* trigonal InScYN$_3$ (P3m1), (0001) biaxial strain, ε = -2%: PET-OMAD-S (machine-learned potential) volume 12.3 Å³/atom